compound  symmetry  system  functional  ¹¹B Fermi contact term A_iso [MHz]  A_dip(¹¹B) (A∥ = A_iso + 2A_dip) [MHz]  ¹¹B quadrupolar coupling constant CQ [MHz]  atomic spin population (Voronoi partitioning) [electrons]
h-BN  P63/mmc  B on N's site next to B on N's site, at the measured lattice, charge -1, spin 1/2, about Cs symmetry, nucleus: B with 2 N at 1.43 to 1.44 Å and 1 B at 1.60 Å, 1.6 Å from the atom with the most spin, mean of 2 alike  DD-PBE0 on HSE06 geometries  13.7  5.26  4.25  0.067